PBEsol on HSE06 geometries gives an aluminum-for-hafnium substitution in HfO2 (space group No. 29) (charge 0, spin 1/2, about C1 symmetry, nucleus: Hf with 7 O at 2.01 to 2.44 Å, 2.44 Å from the atom with the most spin) (remark: a lower, rearranged state exists; the electron may be partly the host's own; the isotropic part lacks core polarization) an isotropic hyperfine coupling constant of ¹⁷⁷Hf of -9.53 MHz and an axial part (A∥ − A_iso)/2 of the ¹⁷⁷Hf hyperfine tensor of -0.25 MHz. r2SCAN on HSE06 geometries predicts that a vacancy of O next to a vacancy of Zr in HfZrO4 (space group Pc) (polar orthorhombic phase, Hf and Zr in alternate (001) planes, charge -3, spin 1/2, on the O site with 1 Hf and 2 Zr at a mean 2.11 Å, about C1 symmetry, nucleus: Hf with 6 O at 2.02 to 2.22 Å, 3.53 Å from the atom with the most spin) (remark: the isotropic part lacks core polarization) has an isotropic hyperfine coupling constant of ¹⁷⁷Hf of 199 MHz and an axial part (A∥ − A_iso)/2 of the ¹⁷⁷Hf hyperfine tensor of 8.88 MHz.